First-principles data

## orthorhombic HfVW (space group #74), face: (0 0 1), rich: Hf
r2SCAN meta-GGA results
(001) surface energy γ for the lowest-energy termination at the hafnium-rich limit: 2.50 J/m2
WF of the (001) termination with the lowest surface energy at the Hf-rich chemical potential limit: 3.48 eV